Q: What does r2SCAN+rVV10 give for a shorted capacitor of wurtzite ZnO (0001) between N-ended WN(0001) electrodes (8 cation planes thick, NiAs-type WN strained to fit the film, abrupt single-domain model) (remark: not checked against measurements; an electrode reconstructed; a band edge is near the Fermi level in r2SCAN+rVV10, so carriers may spill into the film)?
A: The film-center-to-bulk ratio of out-of-plane polarization is 101 %.

Q: What does r2SCAN+rVV10 give for a slab of hexagonal wurtzite Zn0.67Mg0.33O(0001) in contact on both sides with the (0001) surface of short-circuited hafnium electrodes (monodomain film with 8 cation planes, chemically ordered with the minority cation in zigzag chains, lattice mismatch taken up by straining the hcp Hf) (remark: not checked against measurements; an interface reacted; a band edge is near the Fermi level in r2SCAN+rVV10, so carriers may spill into the film)?
A: The film-center-to-bulk ratio of out-of-plane polarization is 100 %.

Q: What does r2SCAN+rVV10 give for a short-circuited TaC(001)/Hf0.5Zr0.5O2(001)/TaC(001) heterostructure with Hf0.5Zr0.5O2 in the polar orthorhombic phase (Pca2_1) (single-domain ordered-alloy slab with 8 cation planes, rock-salt-structured TaC strained to match it, abrupt contacts, P = 0 for cubic fluorite) (remark: not checked against measurements; the electrode is strained by up to 5.3%)?
A: The film-center-to-bulk ratio of out-of-plane polarization is 74 %.

Task: estimate the r2SCAN+rVV10 result for a shorted metal-ferroelectric-metal structure of Pca2_1 Hf0.5Zr0.5O2(001) with Ti-terminated TiN(111) as top and bottom electrodes (8 cation planes thick, ordered alloy, rock-salt TiN strained to fit the film, abrupt single-domain model, polarization counted from cubic fluorite, with W in place of all the outermost cations and 1 O added for each outermost cation at its top interface, polarized away from the top interface) (remark: not checked against measurements; the film became distorted at an interface).
Answer: film-center-to-bulk ratio of out-of-plane polarization 68 %

Q: What does r2SCAN+rVV10 give for a parallel-plate capacitor of wurtzite-type Ga0.67Sc0.33N(0001) with both Ta(110) plates grounded (8 cation planes, ordered, zigzag minority-cation chains, bcc Ta matched to film, single domain) (remark: not checked against measurements; the electrode is strained by up to 6.4%; an interface reacted)?
A: The film-center-to-bulk ratio of out-of-plane polarization is 101 %.

Task: estimate the r2SCAN+rVV10 result for an MFM capacitor at V = 0 (film: Pca21 HfO2 (001), both electrodes: Mo (110)) (8 cation planes thick, bcc Mo strained to fit the film, abrupt single-domain model, polarization counted from cubic fluorite, with 1 O added for each outermost cation at its top interface, polarized away from the top interface) (remark: not checked against measurements).
Answer: film-center-to-bulk ratio of out-of-plane polarization 100 %

Q: What does r2SCAN+rVV10 give for an MFM capacitor at V = 0 (film: Pca21 Hf0.5Zr0.5O2 (001), both electrodes: Mo (110)) (8 cation planes thick, ordered alloy, bcc Mo strained to fit the film, abrupt single-domain model, polarization counted from cubic fluorite, with Sr in place of all the outermost cations and 1 O removed for each outermost cation at its top interface, polarized away from the top interface) (remark: not checked against measurements)?
A: The film-center-to-bulk ratio of out-of-plane polarization is 86 %.

Q: What does r2SCAN+rVV10 give for a short-circuited TiN(111)/Al0.67Sc0.33N(0001)/TiN(111) capacitor with a wurtzite film and Ti-terminated electrodes (N = 8 cation planes, zigzag-chain ordered alloy, rock-salt TiN electrodes strained to the film, abrupt, single domain, Mo monolayer in place of the first-plane electrode metal at the top interface, polarization pointing away from the bottom interface) (remark: not checked against measurements; the electrode is strained by up to 5.6%)?
A: The film-center-to-bulk ratio of out-of-plane polarization is 105 %.

Q: What does r2SCAN+rVV10 give for a short-circuited Au(001)/PbZr0.5Ti0.5O3(001)/Au(001) capacitor with a tetragonal P4mm film (16 cation planes thick, ending in (Zr,Ti)O2 below and PbO above, ordered alloy, fcc Au strained to fit the film, abrupt single-domain model, polarized toward the top interface) (remark: not checked against measurements)?
A: The film-center-to-bulk ratio of out-of-plane polarization is 89 %.

Task: estimate the r2SCAN+rVV10 result for a shorted capacitor of wurtzite Al0.67Sc0.33N (0001) between Mo(110) electrodes (8 cation planes thick, ordered alloy with zigzag chains of the rarer cation, at -2% biaxial strain, bcc Mo strained to fit the film, abrupt single-domain model) (remark: not checked against measurements; the electrode is strained by up to 6.3%).
Answer: film-center-to-bulk ratio of out-of-plane polarization 102 %

Task: estimate the r2SCAN+rVV10 result for a wurtzite Zn0.67Mg0.33O(0001) capacitor with N-terminated MoN(0001) electrodes under short-circuit boundary conditions (8 cation layers thick, ordered alloy with zigzag minority-cation chains, NiAs-type MoN strained to match the film, abrupt interfaces, single domain) (remark: not checked against measurements; an electrode reconstructed; carriers spilled into the film in r2SCAN+rVV10, so barriers and fields reflect a pinned band edge, not the interface).
Answer: film-center-to-bulk ratio of out-of-plane polarization 97 %